The recoil ejection of N from the surface of GaN(0001) surface with F at three-quarter coverage with respect to the top Ga layer (kick along the outward normal to the N atom, which has 4 N-Ga bonds to the surface and lies 2.34 Å below the highest atom, 1.05 nm² cell at 0 K, one trajectory after a recoil of 11.44 eV) was studied in r2SCAN molecular dynamics, where its N height change z(4.37 fs) − z(0) equals 0.54 Å, its N height change z(9.12 fs) − z(0) equals 1.07 Å, its N height change z(13.68 fs) − z(0) equals 1.51 Å, its N height change z(20.43 fs) − z(0) equals 2.04 Å, its N height change z(29.15 fs) − z(0) equals 2.56 Å and its N height change z(40.68 fs) − z(0) equals 3.04 Å.